DFT results

[optB86b-vdW] MoSSe-on-WSe2 heterobilayer in AbA BaB registry (Se-Mo-S with Se at the interface), stacking written from the bottom layer up, anion sites capitalized, lattice mismatch fully accommodated by strain (remark: not checked against measurements): valence band maximum relative to the vacuum above = -5.991 eV, conduction band minimum relative to the vacuum above = -4.708 eV
[rev-vdW-DF2] Ti(C2H5)I3* on Al-terminated Al3Ti(110) (remark: this method missed its lab check): formation energy (against Ti(s), CH4(g), HI(g) and H2(g)) = -4.31 eV